Calculated properties

Task: estimate the r²SCAN+rVV10 + harmonic transition-state theory on rescaled rev-vdW-DF2 geometries and vibrations result for inward diffusion of H at the Al/Ru-terminated RuAl(110) surface (the most weakly bound atom of an adsorbed layer of 10.5 H atoms/nm² (8 per cell), with the others left on the surface, from its most stable site on the surface to that up to 2.15 Å deep, no tunneling) (remark: not checked against measurements; the slab may have a lower magnetic state).
Answer: decadic logarithm of the 200 °C rate coefficient in s⁻¹ 1.4, decadic logarithm of the 300 °C rate coefficient in s⁻¹ 3.5 and decadic logarithm of the 400 °C rate coefficient in s⁻¹ 4.9

Task: estimate the HSE06 ΔSCF on r²SCAN+rVV10 geometries result for an N atom (in C4H13N2OTi; bonded to 2 C and Ti; one of 2 alike) of the adsorbed product of the step O-Ti(NMe2)3* + H2O → O-Ti(NMe2)2(OH)* + HNMe2 (earlier: Ti(NMe2)4 binds at O-H and loses NMe2 as HNMe2) on hydroxylated hexagonal La2O3(0001), with 10.0 OH per nm² (coverage 0.83 per nm²) (remark: its lab check passed, but had no case like this; one of several forms of this termination; the surface is metastable, as it has a lower form; the product may have lower forms; a little less sure, as it converged slowly).
Answer: N 1s core-level binding energy (CLBE, from the surface's pre-adsorption vacuum level, aligned to one measured peak) 401.31 eV

Task: estimate the optB88-vdW//rev-vdW-DF2 result for the reaction SiN(C(CH3)(NCH3))(CH3)* → Me-amd* + Si* on Ni/Si-terminated NiSi(010) (axes b < a < c) (Me-amd: N,N'-dimethylacetamidinate) (remark: the same calculation in rev-vdW-DF2 missed its lab check).
Answer: activation energy (E_a) relative to the adsorbed reactant state 0.48 eV

Q: What does r²SCAN give for the point defect Ir_Zr in monoclinic zirconium dioxide (spin state with total moment 2 μB for defect charge +1 and 1 μB for defect charge 0) (remark: the spin is unsure; the host also self-traps holes; such barriers missed their lab check, and real ones can be far lower)?
A: The classical activation energy for hole capture at charge 0, from the CC diagram is 0.11 eV and the Marcus-theory energy barrier to hole capture, initial charge 0 is 0.08 eV.

Q: What does r²SCAN+rVV10 give for the etch step (*Ge)2(*SiH)Ge• + F2(g) → (*Ge)2(*SiH)GeF + F(g) (the dangling bond taking F from F2) on (2×1)-reconstructed Si0.5Ge0.5(100) surface with each dimer atom terminated by one hydrogen atom (in-plane cell area of 1.22 nm²) (remark: this method missed its lab check on barriers; no saddle was found; one random arrangement of the alloy; other bonds change too; semilocal DFT tends to lower or remove radicals' barriers)?
A: The maximum energy increase from any state to any later state along the reaction path, counting desorption is 3.63 eV.

Task: estimate the ωB97X-D3(BJ) result for the transition state of the gas-phase abstraction Ru(chd)(CO)3 + Br → Ru(cyclo[CH2CHCHCHCHCH])(CO)3 + HBr (doublet path; chd: 1,3-cyclohexadiene).
Answer: imaginary-mode wavenumber (magnitude) 362 1/cm, net charge of the first reactant fragment from Hirshfeld population analysis 0.25 e and total spin population on the atoms of the first reactant 0.74

Task: estimate the r²SCAN result for the recoil ejection of H from the surface of rearranged form of amorphous HfO2 with F, then modified (added HF: 0.8 per nm²) (H bonded to 1 surface O atom and 2.64 Å lower than the highest atom, initial velocity along the outward normal, 1.19 nm² supercell, T = 0 K) (remark: a learned potential made the glass).
Answer: H–O bond length to the surface before the recoil 0.97 angstrom, QTAIM charge of the kicked H atom prior to the kick 0.66 e and mean Bader charge on the bonded O neighbors before the kick -1.31 e

Task: estimate the harmonic transition-state theory on rev-vdW-DF2 result for SiI2* → SiI* + I* on Si/Ti-terminated Ti5Si3(0001) (remark: this method missed its lab check on barriers; the program warned about an electronic state; further bonds break past the saddle).
Answer: log10 k_fwd (s⁻¹) at 200 °C 2.4, log10 k_fwd (s⁻¹) at 300 °C 4.2, log10 k_fwd (s⁻¹) at 400 °C 5.5, log10 of the backward rate constant in site⁻¹ s⁻¹ at 300 °C and unit coverages -4.2 and reactive sticking coefficient at 300 °C (log10) 0.0

Q: What does HSE06-D3(BJ)//r²SCAN+rVV10 give for the reaction AlCl3 → AlCl2* + Cl* (dissociative adsorption) on anatase TiO2(101), bare (simulation cell of area 1.16 nm²) (remark: r2SCAN+rVV10 missed its lab check on barriers)?
A: The activation energy from the adsorbed state is 0.95 eV, the saddle-point energy relative to the reactant asymptote is -1.91 eV and the E_a,rev is 0.86 eV.

Task: estimate the r²SCAN result for the (H_i + H_i) complex in C-type yttria (charge 0, C1 symmetry, atom: the defect's H nearest to O, with 1 O and 3 Y as neighbours) (remark: the structure may be metastable in r2SCAN).
Answer: highest local vibrational mode (LVM) frequency with only this atom allowed to move 3312 1/cm, ν̃_E (intermediate-stiffness axis, all other atoms fixed) 909 1/cm and Einstein wavenumber along the softest principal axis (all other atoms fixed) 749 1/cm

Q: What does r²SCAN give for an O atom (bonded to 2 Ga and 1 Zn; to 3 Ga and 1 Zn without the defect; 2.33 Å from the defect) at an O vacancy with one H 3.9 Å away (charge -1; as H on metal; the missing O was bonded to 2 Ga and 2 Zn; the metals nearest to the vacant site are Ga at 1.4 Å, Ga at 1.7 Å, Ga at 2.1 Å, Ga at 3.0 Å and Ga at 3.6 Å) in amorphous GaZnO_x (Ga/Zn = 5/1) (remark: such values missed their lab check; a learned potential made the glass; metals trap two of the electrons)?
A: The C_Q (e²qQ/h) of ¹⁷O is 5.22 MHz and the electric field gradient asymmetry parameter is 0.53.

Q: What does r²SCAN+rVV10 give for Ca_W point defect in suspended monolayer 2H-WS2 (remark: not checked against measurements)?
A: The neutral formation energy relative to fcc Ca and bcc W is 2.61 eV.

Task: estimate the r²SCAN-D4/SMD//B3LYP-D4 with no outer waters and a literature proton hydration energy result for the aqueous equilibrium [Sc(C5H7O2)(H2O)5]²⁺ ⇌ [Sc(C5H7O2)(OH)(H2O)3]⁺ + H2O + H⁺ (ligand, in any protonation state: acetylacetonate) (remark: the same calculation in ωB97M-V/SMD missed its lab check; the method's mean absolute error on like measurements is 4.0 log units).
Answer: pKa value at 25 °C 1.6

Task: estimate the r²SCAN with a full core hole result for an O atom (neighbours Ga at 1.83 Å (which has 4 O), In at 2.05 Å (5 O), In at 2.23 Å (6 O)) in a-InGaZnO4 obtained at a quenching rate of 3 K ps⁻¹ (quenched structure 5, no defects, broadening of 1 eV, energy axis shifted so the ZnO peak matches experiment) (remark: not checked against measurements; a learned potential made the glass).
Answer: peak absorption cross section at the oxygen K edge (1st peak out of 3) 1.12 Mb, X-ray absorption cross-section σ at the 2nd of 3 O K-edge peaks 0.78 Mb and σ_abs at the 3rd of 3 O K-edge peaks 0.65 Mb

Task: estimate the r²SCAN on HSE06 geometries result for the (F_O + V_Ge) complex in α-quartz germania (charge 0, spin 1/2, about C1 symmetry, nucleus: F with 1 Ge at 1.71 Å, part of the defect, 2.91 Å from the atom with the most spin) (remark: in a test radical the isotropic part was over 25% off the all-electron value).
Answer: isotropic ¹⁹F hyperfine coupling constant -2.06 MHz and anisotropic ¹⁹F hyperfine constant b (A∥ = a + 2b) 3.13 MHz

Task: estimate the r²SCAN ΔSCF on r²SCAN+rVV10 geometries result for a surface Si atom (bonded to 3 Si, and to C of the adsorbate; 0.3 Å below the adsorbate-free surface's top heavy atom) beside intact adsorbed Pt(MeCp)Me3 on bare Si(100), with buckled dimers (p(2×2)) (coverage 0.85 per nm²) (remark: its lab check passed, but had no case like this; partly dissociated, with a bond stretched by over 18%; at best metastable, as a reacted form is lower).
Answer: Si 2p3/2 core-level binding energy (CLBE, from the surface's pre-adsorption vacuum level, aligned to one measured peak) 104.44 eV, Si 2p3/2 binding energy shift relative to the substrate peak 0.19 eV, Si 2p3/2 initial-state shift vs. the substrate line 0.08 eV and final-state term of ΔE_B(Si 2p3/2) relative to the substrate peak 0.11 eV